First-principles data

We ran DFT-r2SCAN on Cr3Mo3Ge2 (space group R-3) (2 + 2 superlattice) and found that its volume is 13.5 Å³/atom.

We ran DFT-r2SCAN on Ti$_3$Al (space group Pmmn) and found that its density of states within about 0.4 eV of the Fermi level is 0.927 states/eV per atom.